formula & space group & case & functional & remark & distance from Ni to Ge (the 4 nearest Ge) [Å] \\
\hline
diamond-cubic Ge & Fd-3m & Ni on Ge's site, neutral & GGA-PBEsol & rough, as its electronic state depends on the k-points & 2.27 \\